Calculated properties

r2SCAN run on tetragonal Sr4Ge3O10 (I4/mmm) finished: bulk modulus = 162 GPa
r2SCAN run on orthorhombic Ca2Rh5B4 (Fmmm) finished: bulk modulus = 171 GPa
r2SCAN run on NbAl2 (P63/mmc) finished: bulk modulus = 151 GPa
r2SCAN run on monoclinic Sc5Te6 (C2/m) finished: bulk modulus = 54 GPa
r2SCAN run on orthorhombic Zr3N2 (Immm) finished: bulk modulus = 193 GPa
r2SCAN run on cubic LiRh2Ge (Fm-3m) finished: bulk modulus = 188 GPa
r2SCAN run on rhombohedral BaCu4P2 (R-3m) finished: bulk modulus = 94 GPa
r2SCAN+rVV10 run on orthorhombic Ge2Te2S (Fdd2) finished: bulk modulus = 14 GPa
r2SCAN+D4 run on rhombohedral Bi2Ge3Se6 (R3m) finished: bulk modulus = 29 GPa
r2SCAN run on Sc3AsTe2 (R-3m) finished: bulk modulus = 75 GPa
r2SCAN run on ZrAl3-type Pd3In (I4/mmm) finished: bulk modulus = 162 GPa
r2SCAN run on Ni5Cu4 (I4/mmm) finished: bulk modulus = 194 GPa